First-principles data

compound, symmetry, case, method, remark, pair binding energy (positive when binding is favorable) [eV]
Mo (molybdenum), "Im3̄m, cubic", "N_i–N_i defect pair, 108-site cell, pair separation 3.07 Å, 2 common host neighbours, 6 Mo neighbours for each N", r²SCAN, "not checked against measurements; the interaction reaches far, so further shells and periodic images may matter", 0.218